First-principles data

r²SCAN predicts that In₄Cu₂SbAsTe₄ (No. 21) has a crystal density of 5.806 g cm⁻³, a nearest-neighbor distance averaged over all atoms of 2.638 Å, a unit-cell parameter a of 6.284 Å, a cell length b of 18.74 Å, a cell parameter along the c axis of 6.282 Å and a mean As-site bond distance (CN = 4) of 2.658 Å. GGA-PBEsol gives Zn₂NbTi₃ (No. 123) a bulk resistivity × MFP, basal plane of 7.446 10⁻¹⁶ Ω m², a ρλ product along [001] of 21.12 10⁻¹⁶ Ω m² and a Hill-averaged Poisson ratio of 0.361. HSE gives ZnO (zinc monoxide) (No. 216) (+3% [001] uniaxial strain) a computed Eg^dir of 2.174 eV. In experiments on unstrained ZnO (zinc blende, F-43m), the band gap is 3.27 eV. LDA predicts that TaNbAu3 (Cmcm) has a computed bandgap energy of 0.0 eV.